With DD-PBE0 on HSE06 geometries, we obtain for the point defect $\mathrm{Fe_{Al}}$ in w-aluminium nitride (charge -1, spin 2, about Cs symmetry, nucleus: Al with 4 N at 1.86 to 1.90 Å, 3.05 Å from the atom with the most spin) an e²qQ/h of ²⁷Al of -2.29 MHz and a site spin magnetisation (Voronoi-cell integration) of 0.006 electrons.